SiGe (Pm, no. 6), under uniaxial strain of -3% in the [001] direction / MACE-MPA-0 (machine-learned potential) / volume per atom: 21.4 Å³/atom
Ni-Au-Ag-In compound NiAuAg6In4 (Cm, no. 8), -2% (010) biaxial strain / rev-vdW-DF2 / average DOS within approximately ±0.4 eV of the Fermi level: 0.353 states/eV per atom
ZrHfO4 (R-3m) / GW (G0W0@PBE) / calculated Eg (direct): 5.145 eV
sodium bismuth zirconium oxide (NaBiZr2O6) (Fm-3m, no. 225) / PBE / density ρ: 5.957 g/cm³ / average nearest-neighbour interatomic distance: 2.243 Å / a-axis lattice constant: 8.287 Å / mean bond length between the Bi site and its 12 nearest neighbours: 2.930 Å
lithium copper oxide (LiCu3O2) (Pn-3m, no. 224) / r2SCAN / volume per atom: 10.5 Å³/atom
Al2NP (R3m, no. 160), +1.5% (0001) biaxial strain / MACE-MPA-0 (machine-learned potential) / wavenumber of the lowest-lying optical phonon at the Brillouin zone centre (negative if imaginary): 158.1 cm^-1
Co3NiSi4 (R3), +1% biaxial strain in the (11-20) plane / PET-OMAD-S (machine-learned potential) / E_strain: 2.624 meV per atom / mean in-plane stress (negative in compression): 3.897 GPa
Bi3SbSe3Te3 (Cm) / PBE (remark: doubtful: the gap is so narrow that the bands may be crossed or inverted) / calculated band gap: 0.09 eV